1. LaCu2O4 in C2/c, at 600 K: r2SCAN frequency ω at which the normalized cumulative κ$_L$ of 100 nm grains reaches 50% 73 cm⁻¹, frequency ω at which the normalized cumulative κ$_L$ of 100 nm grains reaches 90% 204 cm⁻¹